DFT results

When Li2MgBr4 [Cmmm] (+0.8% uniaxial strain along [010]) is calculated with HSE, the calculated electronic band gap is 5.8 eV. We ran HSE12s on CuOF [C2/m] and found that its calculated electronic band gap is 0.0 eV. We ran HSE on plattnerite (PbO2) (+2% biaxial strain in the (001) plane) and found that its calculated electronic band gap is 0.3 eV. Experiment gives unstrained PbO2 (β, P42/mnm) an optical gap of 1.7 eV. When SbB7P6As2 [P3m1, No. 156] is calculated with GFN1-xTB (tight binding), the calculated electronic band gap is 0.0 eV. When InBi [Fm-3m, No. 225] is calculated with rSCAN, the calculated electronic band gap is 0.0 eV. We ran PBEsol+SOC on CaMg2AgSi [I4mm, No. 107] and found that its calculated electronic band gap is 0.0 eV. When NbWGe2Si2 [C2/m, No. 12] (at 2.5 GPa) is calculated with r²SCAN, the calculated electronic band gap is 0.0 eV. When HfWO5 [Pm, No. 6] (-1% biaxial strain in the (001) plane) is calculated with HSE06@PBE, the calculated electronic band gap is 3.2 eV. When Mg3Zn3S4Se2 [P3m1, No. 156] (+1% uniaxial strain along [1-100]) is calculated with SCAN, the calculated electronic band gap is 2.4 eV. When YNiAl4Ge2 [R-3m, No. 166] is calculated with HSE, the calculated electronic band gap is 0.0 eV. We ran MN12-SX on Mg3ZnSe2Te2 [R3m, No. 160] and found that its calculated electronic band gap is 2.2 eV. When TiAuAg [I4mm, No. 107] is calculated with optB86b-vdW+SOC, the calculated electronic band gap is 0.0 eV. When Ca2NiAu3Ga4 [P-4m2, No. 115] (+2.4% biaxial strain in the (100) plane) is calculated with HSE, the calculated electronic band gap is 0.0 eV. We ran DSH on PbGeTeO6 [P-6c2, No. 188] and found that its calculated electronic band gap is 4.6 eV. We ran HSE on HgSe2 [Fm-3m, No. 225] and found that its calculated electronic band gap is 0.0 eV. We ran r²SCAN on Mn2Au4Pd3 [C2/m, No. 12] (on the lattice of Mn2Au4Cu3) and found that its calculated electronic band gap is 0.0 eV.